DFT results

crystal & symmetry & system & method & remark & result \\
\hline
Mg$_{2}$ZrSnO$_{6}$ & P4/mmm, No. 123 & - & DFT (PBEsol) & - & electron effective mass 0.27 m0 \\
Mo$_{3}$C & Cmcm, No. 63 & at 6 GPa & r2SCAN+rVV10 & - & DOS within ~0.2 eV of E$_{F}$ 0.592 states/eV per atom \\
Ba3SnTi2O9 & Cmm2 & - & SevenNet-0+D3(BJ) (machine-learned potential) & - & B$_{0}$ 130 GPa \\
tetragonal thallium indium selenide & I4/mcm, No. 140 & - & SevenNet-l3i5 (machine-learned potential) & without LO-TO splitting & ω$_{max}$(Γ) 210 cm⁻¹ \\
wurtzite aluminum monophosphide & P6$_{3}$mc, No. 186 & - & DFT (PBEsol) & - & cell volume per atom 20.4 Å^3/atom \\
K3ClI2 & P-3m1 & - & MACE-MPA-0 (machine-learned potential) & without LO-TO splitting & ω$_{max}$(Γ) 161 cm⁻¹ \\
InAlO$_{3}$ & Cc, No. 9 & - & r2SCAN+rVV10 & - & computed minimum direct band gap 2.739 eV \\
CdZnW$_{2}$O$_{8}$ & P2, No. 3 & +1.6% biaxial strain in the (100) plane & PBEsol+U & - & elastic strain energy 3.662 meV/atom; avg. in-plane stress (+ = tension) 3.309 GPa \\
Mg3NAs & Pnma & - & PET-OMat-S (machine-learned potential) & - & formation energy -0.75 eV per atom \\
Sn$_{4}$Cd$_{2}$Se$_{3}$Te$_{3}$ & P2/m, No. 10 & at 4 GPa & PET-OMat-S (machine-learned potential) & - & cell volume per atom 27.0 Å^3/atom \\
GaAlSb$_{2}$ & R3m, No. 160 & -2.25% uniaxial strain along [0001], other dimensions held & SevenNet-l3i5 (machine-learned potential) & - & lowest q = 0 optical phonon frequency ν$_{opt}$ (minus sign if imaginary) 39.88 cm⁻¹ \\
YNbPtZn & Pm, No. 6 & - & revPBE & doubtful: it includes the strain energy of another functional's geometry & formation energy -0.36 eV per atom \\
Ge$_{3}$C & P$\bar{4}$m2, No. 115 & - & PET-OMAD-S (machine-learned potential) & without LO-TO splitting & ω$_{max}$(Γ) 564 cm⁻¹ \\
beta-Cu2HgI4 & I-42m & - & DFT (LDA) & - & B$_{0}$ 36 GPa \\
YSc & P$\bar{6}$m2, No. 187 & +1.5% uniaxial strain along [0001] & DFT (PBE) & - & DOS within ~0.2 eV of E$_{F}$ 1.974 states/eV per atom; avg. Fermi velocity v$_{F}$ 2.480 10⁵ m/s \\
BiTaP$_{2}$Cl$_{2}$ & P$\bar{6}$m2, No. 187 & - & r2SCAN+D3(BJ) & - & computed VBM–CBM gap 0.00 eV \\
RuCoSi$_{4}$ & R$\bar{3}$m, No. 166 & - & DFT (PBEsol) & - & lattice parameter along the a axis 3.741 Å; unit cell dimension c 20.21 Å; calculated density 5.537 g/cm3; mean nearest-neighbour distance 2.302 Å; shortest bond length from Ru to its first coordination sphere 2.433 Å; maximum distance from Ru to its first-shell neighbors 2.535 Å \\
tantalum(IV) selenide (TaSe$_{2}$) & - & 2D form & DFT (r2SCAN) & - & DOS within ~0.2 eV of E$_{F}$ 0.768 states/eV per atom \\
Mn2SeO5 & C2/m & - & DFT (r2SCAN) & - & magnetization M 0.00 Bohr magnetons per atom \\
AlTaSi$_{2}$ & R3m, No. 160 & at 8 GPa & DFT (PBEsol) & - & computed VBM–CBM gap 0.00 eV \\
AlBN$_{2}$ & P$\bar{4}$m2, No. 115 & - & PBEsol+D3 & - & electron effective mass 0.42 m0 \\
BaSrHfZrO$_{6}$ & R$\bar{3}$m, No. 166 & +2% uniaxial strain along [1-100] & PET-MAD-S 1.6 (machine-learned potential) & - & elastic strain energy 4.023 meV/atom; uniaxial stress σ (positive in tension) 4.479 GPa \\
Ta2Mo2Ge3Si5 & Amm2 & - & DFT (PBEsol) & - & cell volume per atom 14.4 Å^3/atom \\
cobalt monoselenide (CoSe) & P6$_{3}$/mmc, No. 194 & -3.6% uniaxial strain along [0001] & DFT (PBEsol) & - & average lateral strain 1.133 % \\